Compound; Symmetry; Case; Method; Remark; Result; observed
Rh1 Sb1 Zr1; F-43m, no. 216; (110)-plane biaxial strain: +1.5%; DD-RSH-CAM; -; calculated energy band gap 1.17 eV; -
Tl2HfZrS4Cl2; Pm; -; r²SCAN; -; enthalpy of formation -1.57 eV atom⁻¹; -
Re1 Ti2 V9; Cmmm, no. 65; -; GGA-PBEsol; -; average distance between Ti and its 8 nearest neighbours 2.660 Å; -
Ga2 Mg1 Sb4 Si1; I-42m, no. 121; -; r2SCAN+D3(BJ)-ATM; -; enthalpy of formation -0.15 eV atom⁻¹; -
RhZnSn; F-43m; -; GGA-PBEsol; -; enthalpy of formation -0.30 eV atom⁻¹; -
lithium tetraselenophosphate (Li3PSe4); Pmn2_1, no. 31; under 1.5 GPa pressure; evGW0@r2SCAN; -; calculated min. direct gap 3.759 eV; -
P1 Se1 Ta1; Immm, no. 71; -; optB86b-vdW; -; density of states within about 0.2 eV of the Fermi energy 0.395 states/eV per atom; -
Nb3 Ru1; Immm, no. 71; -; PET-MAD-S 1.6 (machine-learned potential); without LO-TO splitting; maximum zone-center phonon frequency (no LO-TO splitting) 224 cm^-1; -
S12 Te1 Y6; R-3, no. 148; -; GGA-PBEsol; -; lowest zone-centre optic mode frequency (negative when imaginary) 76.04 cm^-1; -
Cd3 Mg2 Se5; I-4m2, no. 119; (001)-plane biaxial strain: +0.5%; r²SCAN; without LO-TO splitting; maximum zone-center phonon frequency (no LO-TO splitting) 313 cm^-1; -
As3 B4 N1; P-43m, no. 215; -; GFN1-xTB (tight binding); -; V/N 11.3 Å³ per atom; -
Hf1 Nb2 S6; P-31m, no. 162; -; HSE06+D3(BJ); without LO-TO splitting; maximum zone-center phonon frequency (no LO-TO splitting) 399 cm^-1; -
Cs5 F2 H3; C2/m, no. 12; (001)-plane biaxial strain: +2.4%; r²SCAN; -; "lowest zone-centre optic mode frequency (negative when imaginary) 33.59 cm^-1; ε∞ (isotropic average) 2.600; directionally averaged long-wavelength refractive index 1.613"; -
ZrGeO4; C2/m; -; GGA-PBEsol; -; "lowest zone-centre optic mode frequency (negative when imaginary) 86.61 cm^-1; ε∞ (isotropic average) 4.125; directionally averaged long-wavelength refractive index 2.031"; -
Ag2 La4 O1; I4/mmm, no. 139; -; HSE12s; -; calculated energy band gap 0.00 eV; -
Fe2 Os1 P8 Ru1; C2/m, no. 12; +1% strain applied along the [001] axis; GGA-PBEsol; -; lowest zone-centre optic mode frequency (negative when imaginary) 122.0 cm^-1; -
AlAsSiS; P3m1; -; r2SCAN0; -; calculated min. direct gap 3.719 eV; -
Ge1 Si5 Sn2; P3m1, no. 156; -; LAK; -; V/N 24.7 Å³ per atom; -
Mn3Ge; Fm-3m; -; GGA-PBEsol; doubtful; total magnetic moment per atom 0.26 μB/atom; Mn3Ge (D0_22, I4/mmm): saturation moment per atom 0.23 μB (298 K, composition Mn3.4Ge)
N5 Sc3 Y2; Immm, no. 71; -; HSE; -; calculated min. direct gap 1.496 eV; -
Ag1 Zn3; I4/mmm, no. 139; lattice parameters set to PdZn3 values; N12; -; calculated energy band gap 0.00 eV; unstrained Ag0.25Zn0.75 (alloy, P63/mmc): band gap 0 eV (a metal, no gap)
SrMg2Lu; P4/mmm; -; GGA-PBEsol; -; lowest zone-centre optic mode frequency (negative when imaginary) 80.14 cm^-1; -
Mo5 W1; Cmmm, no. 65; -; r2SCAN+SOC; -; density of states within about 0.4 eV of the Fermi energy 0.550 states/eV per atom; -
2H-carborundum; P6_3mc, no. 186; (11-20)-plane biaxial strain: -1.5%; r2SCAN+rVV10; -; "energy relative to the unstrained structure 8.711 meV/atom; mean in-plane stress σ∥ (positive = tensile) -9.107 GPa"; -